DFT results

* trigonal ScNi<sub>2</sub>P<sub>2</sub> in P-3m1: HSE06 mean density of states in a window of roughly ±0.4 eV centred on E<sub>F</sub> 0.537 states/eV per atom
* trigonal Ga<sub>5</sub>AlN<sub>3</sub>As<sub>3</sub> in P31m: HISS computed band-gap energy 0.0 eV
* orthorhombic TiSi<sub>3</sub>O<sub>8</sub> in Immm: PBEsol computed band-gap energy 1.7 eV
* tetragonal CaAu<sub>2</sub>GaGe in P4/nmm, neutral Au-on-Ge antisite, 30-atom simulation cell, with respect to the elemental phases: r2SCAN energy of formation 0.4 eV